Simulation summary

compound	symmetry	method	volume [Å³/atom]
Ti15N2	P-1	r2SCAN	16